Simulation summary

ScZrRh<sub>6</sub> [P4/mmm], neutral V<sub>Rh</sub> center (site 2 of 2), 32-atom supercell by HSE06 → density of states within about 0.4 eV of the Fermi energy 0.643 states/eV per atom
MgPt2Ga [P63/mmc], neutral Mg-on-Ga antisite, 32-atom cell by r2SCAN+SOC → density of states within about 0.4 eV of the Fermi energy 0.390 states/eV per atom
Sc2HfRh9 [P4/mmm], Zr substituting for Sc, 1 in 8 by HISS → density of states within about 0.4 eV of the Fermi energy 0.552 states/eV per atom
NiCu11Sn4 [Pmm2] by rMS-RPBEl → density of states within about 0.4 eV of the Fermi energy 0.302 states/eV per atom
LaYAg<sub>2</sub> [Fm-3m] by PBEsol → density of states within about 0.4 eV of the Fermi energy 0.982 states/eV per atom
Zr<sub>6</sub>AlTe<sub>2</sub> [P31m], Br<sub>Te</sub> center, substitution level 1/6 by r2SCAN-L → density of states within about 0.4 eV of the Fermi energy 0.793 states/eV per atom
merenskyite (palladium ditelluride) by LDA → density of states within about 0.4 eV of the Fermi energy 0.507 states/eV per atom
Rh14CuAl [P4/mmm], neutral Al-on-Rh antisite (site 3 of 5), 32-atom cell by r2SCAN → density of states within about 0.4 eV of the Fermi energy 1.180 states/eV per atom
SnGe4C [Cm], In substituting for Ge (next to 1 C), 12.5% In by rev-vdW-DF2 → density of states within about 0.4 eV of the Fermi energy 0.186 states/eV per atom
BaRhIrSn<sub>2</sub> [I-4m2], K<sub>Ba</sub> center, substitution level 1/5 by r2SCAN → density of states within about 0.4 eV of the Fermi energy 0.364 states/eV per atom
LaPd4Ga [Cmmm], In substituting for Ga, 1 in 6 by HSEsol → density of states within about 0.4 eV of the Fermi energy 0.264 states/eV per atom
Ir<sub>3</sub>Si [I4/mcm] by MS-PBEl → density of states within about 0.4 eV of the Fermi energy 0.574 states/eV per atom
Li<sub>2</sub>CdLa<sub>3</sub>Pd<sub>3</sub> [Amm2] by OFR2 → density of states within about 0.4 eV of the Fermi energy 0.669 states/eV per atom
Ti12InSn3 [Pmmm], neutral Sn vacancy (site 1 of 2), 32-atom cell by HSE12 → density of states within about 0.4 eV of the Fermi energy 1.017 states/eV per atom
MAX-phase Ti<sub>2</sub>GaC, vanadium substitutional on Ga, with 25% vanadium by vdW-DF-cx → density of states within about 0.4 eV of the Fermi energy 0.559 states/eV per atom
AgIn<sub>2</sub>Ga<sub>9</sub> [P4/mmm] by PBEsol → density of states within about 0.4 eV of the Fermi energy 0.377 states/eV per atom
LaYPd2 [P4/mmm], Ag substituting for Pd, 1 in 16 by PBEsol → density of states within about 0.4 eV of the Fermi energy 0.811 states/eV per atom
SnPtS<sub>2</sub>Te<sub>2</sub> [P3m1], Ga<sub>Sn</sub> center, with 25% gallium by LDA → density of states within about 0.4 eV of the Fermi energy 0.249 states/eV per atom
MnNi3 [P63/mmc], Cd substituting for Mn, 1 in 6 by r2SCAN+rVV10 → density of states within about 0.4 eV of the Fermi energy 0.703 states/eV per atom, spin polarization ratio near the Fermi energy -48.09 %, total spin moment m<sub>s</sub> of the cell 29.86 μB, maximum local spin moment 3.675 μB
TiMoS<sub>2</sub>Se<sub>2</sub> [Pm] by r2SCAN → density of states within about 0.4 eV of the Fermi energy 0.224 states/eV per atom
α-Ti<sub>3</sub>C<sub>2</sub>Si, Pt<sub>Ti</sub> center (3-fold site), substitution level 1/24 by r2SCAN → density of states within about 0.4 eV of the Fermi energy 0.326 states/eV per atom
CaAg<sub>2</sub> [Imma], neutral V<sub>Ca</sub> center, 24-atom supercell by r2SCAN → density of states within about 0.4 eV of the Fermi energy 0.350 states/eV per atom
Y<sub>6</sub>AsSe<sub>5</sub> [C2/m] by vdW-DF3-opt2 → density of states within about 0.4 eV of the Fermi energy 0.464 states/eV per atom
TaCrGaC [P-3m1], Se substituting for C (next to 6 Cr), 1 in 8 by PBEsol → density of states within about 0.4 eV of the Fermi energy 0.684 states/eV per atom
WRh<sub>2</sub> [Fmmm] by r2SCAN → density of states within about 0.4 eV of the Fermi energy 0.737 states/eV per atom
Mg<sub>2</sub>Rh<sub>3</sub>Si [Cmmm], neutral V<sub>Mg</sub> center (next to 6 Mg and 8 Rh), 36-atom supercell by HSE06 → density of states within about 0.4 eV of the Fermi energy 0.235 states/eV per atom
La2Rh4Ga3Al [C222], Si substituting for Ga (5-fold site), 1 in 9 by r2SCAN → density of states within about 0.4 eV of the Fermi energy 0.518 states/eV per atom
Mn5Si3-type Zr<sub>5</sub>Si<sub>3</sub> [P6<sub>3</sub>/mcm], Cu<sub>Si</sub> center, substitution level 1/12 by LDA → density of states within about 0.4 eV of the Fermi energy 0.620 states/eV per atom
Cr3Ni5 [Cmmm], Au substituting for Ni (site 1 of 3), 1 in 20 by vdW-DF-C09 (remark: doubtful) → density of states within about 0.4 eV of the Fermi energy 1.219 states/eV per atom, spin polarization ratio near the Fermi energy 34.24 %, total spin moment m<sub>s</sub> of the cell 8.898 μB, maximum local spin moment 1.667 μB
Ca<sub>3</sub>LaPd<sub>4</sub> [P4/mmm], Ba<sub>La</sub> center, substitution level 1/4 by r2SCAN (remark: doubtful) → density of states within about 0.4 eV of the Fermi energy 0.325 states/eV per atom
CaAuAl<sub>4</sub>Ge<sub>2</sub> [R-3m] by r2SCAN+SOC → density of states within about 0.4 eV of the Fermi energy 0.190 states/eV per atom
LaTa2Ru3 [P4/mmm], neutral Ru-on-Ta antisite, 24-atom cell by MS-PBEl → density of states within about 0.4 eV of the Fermi energy 0.696 states/eV per atom